Task: estimate the r2SCAN+D3(BJ) result for Cl3 Li1 Zn1 (space group Cmc21).
Answer: enthalpy of formation -1.69 eV per atom

Q: What does DFT-LDA give for Nb5 Se2 (space group I4/mmm) (remark: doubtful: it includes the strain energy of another functional's geometry)?
A: The enthalpy of formation is -0.45 eV per atom.

Q: What does SevenNet-0 (machine-learned potential) give for Hf4 S5 Te3 (space group P3m1) (remark: doubtful: it includes the strain energy of another functional's geometry)?
A: The enthalpy of formation is -1.27 eV per atom.

Q: What does MACE-MPA-0 (machine-learned potential) give for Ag1 Al1 Ge1 O4 (space group C2)?
A: The enthalpy of formation is -1.93 eV per atom.

Task: estimate the MACE-MPA-0 (machine-learned potential) result for Bi1 Ce1 O1 Ru1 (space group P4/nmm).
Answer: enthalpy of formation -1.50 eV per atom

Q: What does TM give for As1 Br2 Cl1 Pb3 (space group P4/mmm)?
A: The enthalpy of formation is -0.66 eV per atom.

Task: estimate the optB88-vdW result for Ti4CdSb (space group P-6m2) (remark: doubtful: it includes the strain energy of another functional's geometry).
Answer: enthalpy of formation -0.20 eV per atom

Task: estimate the DFT-LDA result for Cl4 Hg1 K2 (space group C2/m) (remark: doubtful: it includes the strain energy of another functional's geometry).
Answer: enthalpy of formation -1.57 eV per atom

Task: estimate the OFR2 result for Pd4 Rh1 Sc5 (space group P4/mmm) (remark: doubtful: it includes the strain energy of another functional's geometry).
Answer: enthalpy of formation -0.90 eV per atom

Q: What does PET-OMat-S (machine-learned potential) give for Al1 Cu3 In2 Rh6 (space group C2/m)?
A: The enthalpy of formation is -0.25 eV per atom.

Task: estimate the WC result for Co3 Rh1 Ti4 (space group P4/mmm) (remark: doubtful: it includes the strain energy of another functional's geometry).
Answer: enthalpy of formation -0.49 eV per atom

Task: estimate the DFT (PBEsol) result for La2 Mo1 O6 (space group I-42m).
Answer: enthalpy of formation -2.96 eV per atom

Q: What does WC give for SrAu2P2 (space group I4/mmm) (remark: doubtful: it includes the strain energy of another functional's geometry)?
A: The enthalpy of formation is -0.49 eV per atom.

Q: What does DFT (PBEsol) give for Li3 Np1 Se4 (space group Fmmm)?
A: The enthalpy of formation is -1.05 eV per atom.

Task: estimate the PET-OMat-S (machine-learned potential) result for Co1 La1 Pb6 (space group P4/mmm).
Answer: enthalpy of formation 0.04 eV per atom

Q: What does DFT (PBEsol) give for Fe1 Ga4 Mn4 Ni4 Ru3 (space group P-43m)?
A: The enthalpy of formation is -0.20 eV per atom.

Task: estimate the SCAN+rVV10 result for Se4 Ta1 Te2 Ti2 (space group P3m1).
Answer: enthalpy of formation -0.84 eV per atom

Task: estimate the PET-OMAD-S (machine-learned potential) result for Mg2 Pb2 Se5 Sn1 (space group I4/mmm).
Answer: enthalpy of formation -0.74 eV per atom

Task: estimate the r2SCAN meta-GGA result for O1 Sn5 Te4 (space group R-3m) (remark: doubtful: it includes the strain energy of another functional's geometry).
Answer: enthalpy of formation -0.28 eV per atom

Task: estimate the PET-MAD-S 1.6 (machine-learned potential) result for Au4 Fr3 Rb1 (space group Pmmm).
Answer: enthalpy of formation -0.23 eV per atom

Task: estimate the WC result for Al3 Pt1 Ti2 (space group R-3m) (remark: doubtful: it includes the strain energy of another functional's geometry).
Answer: enthalpy of formation -0.66 eV per atom

Task: estimate the PET-OMat-S (machine-learned potential) result for Co1 V8 (space group I4/mmm).
Answer: enthalpy of formation -0.08 eV per atom

Task: estimate the HSE06 hybrid DFT result for Br6 In1 Pb1 Sc1 (space group P312) (remark: doubtful: it includes the strain energy of another functional's geometry).
Answer: enthalpy of formation -1.40 eV per atom

Q: What does PET-OMAD-S (machine-learned potential) give for TiSnSe (space group P4/nmm)?
A: The enthalpy of formation is -0.58 eV per atom.

Task: estimate the rVV10 result for C6H14N2Te10 (space group P-1).
Answer: enthalpy of formation 0.26 eV per atom

Task: estimate the r2SCAN meta-GGA result for Na1 Se3 Sr1 Y1 (space group Cmcm).
Answer: enthalpy of formation -1.92 eV per atom

Task: estimate the WC result for Ge1 Si3 Ti4 (space group P2/m).
Answer: enthalpy of formation -0.58 eV per atom

Q: What does AM05 give for KPtF3 (space group Pm-3m)?
A: The enthalpy of formation is -1.46 eV per atom.

Task: estimate the DFT-LDA result for As5 B6 Sb1 (space group Cm) (remark: doubtful: it includes the strain energy of another functional's geometry).
Answer: enthalpy of formation 0.07 eV per atom

Q: What does r2SCAN meta-GGA give for Au1 Mg3 Rh4 (space group I41/amd)?
A: The enthalpy of formation is -0.32 eV per atom.

Q: What does SevenNet-l3i5 (machine-learned potential) give for I6 In2 Rb1 Y1 (space group R3) (remark: doubtful: it relaxed to a cell whose proportions differ from the given one's by over 8%)?
A: The enthalpy of formation is -1.17 eV per atom.

Task: estimate the r2SCAN meta-GGA result for InAl5SbAs5 (space group Pmm2).
Answer: enthalpy of formation -0.51 eV per atom